At the r2SCAN+U shifted to the HSE06 gap level, Na2FeCl2F4 (space group C2/m) shows a static refractive index n(0) of 1.69, a high-frequency dielectric constant of 2.85, a refractive index at 589 nm of 1.77, a static electronic birefringence of 0.339, a birefringence (λ = 589 nm) of 0.476 and a lowest photon energy with direct absorption coefficient α_dir ≥ 1 μm⁻¹ of 2.42 eV.